compound & space group & system & method & remark & result \\
\hline
wurtzite GaN & - & point defect Na$_\text{Ga}$, direction-averaged, q = -2, n$_{def}$ = 1e20 cm⁻³, carrier-phonon scattering not included & HSE06 (partly with r2SCAN force constants) + T-matrix and Boltzmann transport & the same calculation in r2SCAN missed its lab check on dopants that give free carriers; the defect's scattering is probably a little low & κ$_{lat}$ at 300 K with the defect modeled as a pure force-constant perturbation 118 W/m-K \\
zinc-blende GaAs & F-43m, cubic & point defect Bi$_\text{As}$, charge-neutral & r2SCAN + T-matrix and Boltzmann transport & this method missed its lab check & lattice contribution to the thermal conductivity at 300 K with 1 × 10¹⁷ defects per cm³ 42.5 W/m-K; lattice thermal conductivity (LTC) with 1 × 10^18 defects/cm^3 at T = 300 K 41.6 W/m-K; phonon thermal conductivity at 300 K and a defect density of 1 × 10¹⁹ cm⁻³ 36.8 W/m-K; phonon thermal conductivity at 300 K and a defect density of 1 × 10²⁰ cm⁻³ 24.0 W/m-K; lattice thermal conductivity at 300 K for a defect concentration of 1 × 10²¹ cm⁻³ 10.1 W/m-K \\